Simulation summary

We ran hybrid DFT (HSE06) on Au4In3Sn3Sb2 [R3m] (+1% biaxial strain in the (0001) plane) and found that its calculated Eg is 0.00 eV. When the Ni-Ag-Pd-Sn compound Ni4AgPdSn8 [No. 12] is calculated with hybrid DFT (HSE06), the calculated Eg is 0.00 eV. When Mn3Al5 [Cmmm] (+0.75% biaxial strain in the (001) plane) is calculated with DFT (r2SCAN), the calculated Eg is 0.00 eV. When Mg2Zn2CdSe4Te [Cm] (R3m order with 40% unlike pairs) is calculated with hybrid DFT (HSE06), the calculated Eg is 1.50 eV. When C11H13ClN2O [No. 2] ([100] axis strained by +1.5%, remaining dimensions unchanged) is calculated with DFT-LDA, the calculated Eg is 3.16 eV. When the indium antimonide InSb [No. 194] (lattice fixed to that of InAs) is calculated with hybrid DFT (HSE06), the calculated Eg is 0.00 eV. Measurements on unstrained InSb (ZnS type, F-43m) find a band gap of 0.17 eV (298 K). We ran DFT (PBEsol) on the Ir-Co compound IrCo [No. 221] (lattice fixed to that of IrAl) and found that its calculated Eg is 0.00 eV. When D0a NbPt3 (biaxial ε∥ = +1%, (001) plane) is calculated with DFT (r2SCAN), the calculated Eg is 0.00 eV.